First-principles data

SrLaAuSTe2 (space group Cmcm), neutral La-on-Au antisite, 36-atom cell by AM05 (remark: doubtful: the moment doesn't fit the electron count, so bands are partly filled on this k-mesh) → net spin magnetization integrated over the cell 1.222 Bohr magnetons, max. atomic spin moment ms 0.422 Bohr magnetons
cubic KTaO3, Ag_{Ta}, with 12.5% silver by mTASK (remark: doubtful: the moment doesn't fit the electron count, so bands are partly filled on this k-mesh) → net spin magnetization integrated over the cell 0.592 Bohr magnetons, max. atomic spin moment ms 0.034 Bohr magnetons
cubic K2MnF6, Sr_{K}, on 1 of 8 sublattice sites by r2SCAN → net spin magnetization integrated over the cell 13 Bohr magnetons, max. atomic spin moment ms 2.815 Bohr magnetons
Rb2OsO2F4 (space group C2/m), neutral V_{F}, 36 atoms per supercell by PBEsol → net spin magnetization integrated over the cell 0.999 Bohr magnetons, max. atomic spin moment ms 0.290 Bohr magnetons
delafossite CuAlO2 (space group R-3m), P substituting for O, 1 in 14 by r2SCANh → net spin magnetization integrated over the cell 1 Bohr magnetons, max. atomic spin moment ms 0.255 Bohr magnetons
La4Ti3O12 (space group R-3), Mn_{Ti} (site 2 of 2), on 1 of 6 sublattice sites by r2SCAN+rVV10 → net spin magnetization integrated over the cell 3 Bohr magnetons
cubic Y2O3, Ce_{Y} (site 1 of 2), on 1 of 16 sublattice sites by r2SCAN → net spin magnetization integrated over the cell 1 Bohr magnetons, max. atomic spin moment ms 0.915 Bohr magnetons
B1 PbSe, Ta_{Pb}, on 1 of 16 sublattice sites by LDA (remark: doubtful: the moment doesn't fit the electron count, so bands are partly filled on this k-mesh) → net spin magnetization integrated over the cell 1.308 Bohr magnetons, max. atomic spin moment ms 0.969 Bohr magnetons
Rh2Pd13 (space group P-1), Au substituting for Rh, 1 in 4 by HSE06 (remark: doubtful) → net spin magnetization integrated over the cell 15.83 Bohr magnetons, max. atomic spin moment ms 1.669 Bohr magnetons
La3AgSnS7 (space group P63), I substituting for S (site 3 of 3), 1 in 28 by PBEsol (remark: doubtful: the moment doesn't fit the electron count, so bands are partly filled on this k-mesh) → net spin magnetization integrated over the cell 0.888 Bohr magnetons, max. atomic spin moment ms 0.139 Bohr magnetons
RbLiSnF6 (space group P312), neutral F vacancy, 27-atom cell by PBEsol → net spin magnetization integrated over the cell 1 Bohr magnetons
KNa2ScI6 (space group R3), neutral Na vacancy (site 1 of 2), 30-atom cell by r2SCAN+D3(BJ) → net spin magnetization integrated over the cell 1 Bohr magnetons, max. atomic spin moment ms 0.171 Bohr magnetons
PdSe6Br2 (space group P-1), S_{Br}, on 1 of 6 sublattice sites by rVV10 (remark: doubtful: the moment doesn't fit the electron count, so bands are partly filled on this k-mesh) → net spin magnetization integrated over the cell 0.556 Bohr magnetons, max. atomic spin moment ms 0.143 Bohr magnetons
MnFeIr2Co2Ga2 (space group P-4m2), Cu_{Mn}, on 1 of 4 sublattice sites by PBEsol (remark: doubtful) → net spin magnetization integrated over the cell 31.78 Bohr magnetons
SbAuF6 (space group P-1), neutral Au vacancy, 32-atom cell by PBEsol (remark: doubtful) → net spin magnetization integrated over the cell 1 Bohr magnetons
K2NaCrF6 (space group Fm-3m), neutral F interstitial, 30-atom cell by r2SCAN → net spin magnetization integrated over the cell 8 Bohr magnetons, max. atomic spin moment ms 2.533 Bohr magnetons